Task: estimate the vdW-DF2 result for a (100)-oriented TiRhPtZn surface (I-4m2) (8.0 Å thick).
Answer: density of states within about 0.2 eV of the Fermi energy 0.791 states/eV per atom

Task: estimate the DFT (r2SCAN) result for a (10-11)-oriented Pd2CuIn4 surface (R-3m) (3.6 Å thick) (remark: doubtful).
Answer: density of states within about 0.2 eV of the Fermi energy 0.478 states/eV per atom

Task: estimate the HLE17 result for UPb2 (Cmmm).
Answer: density of states within about 0.2 eV of the Fermi energy 0.879 states/eV per atom, spin polarization near the Fermi level 41.88 % and maximum site-projected spin moment 3.217 μ_B

Q: What does hybrid DFT (HSE06) give for Pt2NiSi4 (R-3m)?
A: The density of states within about 0.2 eV of the Fermi energy is 0.266 states/eV per atom.

Task: estimate the hybrid DFT (HSE06) result for a (010)-oriented Sr3Cu2Ge3 surface (Cmcm) (11.4 Å thick).
Answer: density of states within about 0.2 eV of the Fermi energy 0.580 states/eV per atom

Task: estimate the rVV10 result for HfTaSe (P4/nmm).
Answer: density of states within about 0.2 eV of the Fermi energy 0.666 states/eV per atom, Voigt–Reuss–Hill shear modulus 46.14 GPa, modulus of elasticity (Hill average) 113.8 GPa, C11 200.0 GPa, C12 88.96 GPa and C13 34.14 GPa

Q: What does DFT (LDA) give for the (010) surface of LaYNiCu (Amm2) (11.3 Å film)?
A: The density of states within about 0.2 eV of the Fermi energy is 0.840 states/eV per atom.

Task: estimate the DFT (r2SCAN) result for a (110)-oriented film of Fe2CuAl3 (~8 Å thick, outermost Cu replaced by Mn).
Answer: density of states within about 0.2 eV of the Fermi energy 0.458 states/eV per atom, spin polarization near the Fermi level -32.33 % and maximum site-projected spin moment 3.677 μ_B